{"formula": "C6H4ClNO", "sg": "P21", "xc": "r2SCAN+D4", "harmonic mean of the directional hole effective masses [m_e]": 3.275}
{"formula": "MoPSb", "sg": "Cmc21", "case": "-2.4% biaxial strain in the (100) plane, other dimensions held", "xc": "PBEsol", "electronic density of states near the Fermi level (within about 0.2 eV) [states/eV per atom]": 0.224, "strain energy [meV atom⁻¹]": 25.30, "average in-plane normal stress (+ tensile, − compressive) [GPa]": -10.06}